Compound	System	Theory	Remark	Change from the bulk in the spacing between cation layers 1 and 2 (counted from the surface, mean of both faces) [%]	Change from the bulk in the spacing between cation layers 2 and 3 (counted from the surface, mean of both faces) [%]	Change from the bulk in the spacing between cation layers 3 and 4 (counted from the surface, mean of both faces) [%]	Change from the bulk in the spacing between cation layers 4 and 5 (counted from the surface, mean of both faces) [%]
freestanding ($\bar{1}$01)-oriented monoclinic ZrO$_{2}$ (P21/c) thin film with a thickness of 8 cation layers	3 O adsorbed as peroxide per 35 Å² cell on each surface	r²SCAN+rVV10	not checked against measurements	4.2	0.9	0.3	0.5